DFT results

Task: estimate the ωB97X-D3(BJ) result for the product complex of the gas-phase ligand exchange GaHF2 + AlH3 → GaH2F + AlH2F (singlet).
Answer: MBO(F–Al) for the additional bond between reactants 1 and 2 0.71 and sum of Hirshfeld atomic charges Σq over the fragment from reactant 1 -0.18 e